Calculated properties

DFT (r2SCAN) gives the Ag-Ga-Sn compound Ag2GaSn (space group P21/m, no. 11) a DOS at the Fermi level (SOC included) of 0.30 per eV per atom.
r2SCAN+rVV10 predicts that bismuth tin telluride (BiSn4Te5) (space group I4/m, no. 87) has a DOS at the Fermi level (SOC included) of 0.27 per eV per atom.
DFT (r2SCAN) predicts that indium tin sulfide (InSn2S4) (space group Cmmm, no. 65) has a DOS at the Fermi level (SOC included) of 0.26 per eV per atom.
DFT (r2SCAN) predicts that the Mg-Pd-Au-Zn compound MgPdAuZn (space group F-43m, no. 216) has a DOS at the Fermi level (SOC included) of 0.31 per eV per atom.
DFT (r2SCAN) gives lithium holmium antimonide (Li3HoSb2) (space group P-3m1, no. 164) a DOS at the Fermi level (SOC included) of 0.02 per eV per atom.
DFT (r2SCAN) predicts that the Sc-Pt-Cu compound Sc2Pt3Cu2 (space group C2/m, no. 12) has a DOS at the Fermi level (SOC included) of 0.45 per eV per atom and an atomisation energy per atom including spin-orbit effects of 5.25 eV atom⁻¹.
r2SCAN+U gives strontium iron platinum oxide (Sr3Fe2PtO9) (space group P-3m1, no. 164) a DOS at the Fermi level (SOC included) of 0.37 per eV per atom.
DFT (r2SCAN) predicts that lanthanum rhodium antimonide (La2Rh2Sb) (space group Immm, no. 71) has a DOS at the Fermi level (SOC included) of 0.45 per eV per atom.
DFT (r2SCAN) gives Ba3AgTe2O9 (space group P-3m1, no. 164) a DOS at the Fermi level (SOC included) of 0.06 per eV per atom.
DFT (r2SCAN) gives the Hf-In-Sn compound Hf9InSn2 (space group P4/mmm, no. 123) a DOS at the Fermi level (SOC included) of 0.61 per eV per atom.
DFT (r2SCAN) gives the Cu-Pt-Ga compound Cu2PtGa (space group Pmmn, no. 59) a DOS at the Fermi level (SOC included) of 0.30 per eV per atom.
DFT (r2SCAN) gives the Mn-Pd-Bi compound MnPd6Bi (space group P4/mmm, no. 123) a DOS at the Fermi level (SOC included) of 0.55 per eV per atom.